Within DFT (PBEsol), self-diffusion of Al along the fcc Al Σ5 (310)[001] symmetric tilt grain boundary (remark: the same calculation in r2SCAN missed its lab check) is found to have a diffusion barrier of the Al vacancy along [001] of 0.31 eV, a diffusion barrier of the Al vacancy along [1-30] of 0.49 eV, a self-interstitial migration barrier along [001] (Al) of 0.18 eV and a self-interstitial migration barrier along [1-30] (Al) of 0.52 eV.